Q: What does DFT-r2SCAN give for an ordered alloy with oxygen at a site fraction x = 1/16 on the silicon sublattice of Si (silicon) in Fd-3m (neutral Imm2 Si15O cell, uniaxial tension along [111], other stress components relaxed) (remark: the cell distorts with no load, and only one orientation of that was followed)?
A: The bond length d of the most stretched Si–Si pair at a tensile strain of 0% is 2.349 Å, the bond length d of the most stretched Si–Si pair at a tensile strain of 1% is 2.364 Å, the bond length d of the most stretched Si–Si pair at a tensile strain of 2.5% is 2.387 Å, the bond length d of the most stretched Si–Si pair at a tensile strain of 5% is 2.431 Å, the bond length d of the most stretched Si–Si pair at a tensile strain of 7.5% is 2.481 Å and the bond length d of the most stretched Si–Si pair at a tensile strain of 10% is 2.538 Å.

Q: What does DFT-r2SCAN give for CoSi2 in Fm-3m (fluorite-type structure, under a constant hydrostatic pressure of 8 GPa, in tension along [111], other stresses relaxed, stress and strain counted from the hydrostatic state)?
A: The bond length d of the most stretched Si–Si pair at a tensile strain of 0% is 2.624 Å, the bond length d of the most stretched Si–Si pair at a tensile strain of 1% is 2.642 Å, the bond length d of the most stretched Si–Si pair at a tensile strain of 2.5% is 2.669 Å, the bond length d of the most stretched Si–Si pair at a tensile strain of 5% is 2.718 Å, the bond length d of the most stretched Si–Si pair at a tensile strain of 7.5% is 2.776 Å and the bond length d of the most stretched Si–Si pair at a tensile strain of 8.8% is 2.806 Å.